Within r2SCAN+rVV10, Ti substituting for Ni in L12 MnNi3 (Pm-3m) (1 in 24) (remark: doubtful) is found to have a density of states N(E) averaged over approximately EF ± 0.4 eV of 0.591 states/eV per atom, a spin polarisation in the vicinity of the Fermi level of -23.02 %, a total magnetic moment per cell of 42.18 μB and a largest atomic spin magnetic moment of 3.602 μB. La2Rh3PdSn2 (P3m1) was studied in LAK, where its density of states N(E) averaged over approximately EF ± 0.4 eV equals 0.544 states/eV per atom. Within r2SCAN, the tetragonal InO₈V₂Y (100) surface (I-4m2, No. 119) (thickness t = 3.5 Å) is found to have a surface energy of 0.72 J/m^2. the tetragonal PbSe₂Sn (101) surface (P4/nmm, No. 129) (thickness t = 8.0 Å) was studied in r2SCAN (remark: doubtful: it includes the strain energy of another functional's geometry), where its surface energy equals 0.23 J/m^2.